Simulation summary

Si(SiH₃)₃–Cl species in the aqueous phase, pre-attack state, target bond denoted by the dash by ωB97M-V/SMD//B3LYP-D4 => Si–Cl(leaving group) Wiberg bond index 0.82, IAO partial charge of the central Si 0.22 e, IAO partial charge of the leaving chlorine atom -0.38 e, E(HOMO) -9.617 eV, LUMO eigenvalue (state may have diffuse character) 0.582 eV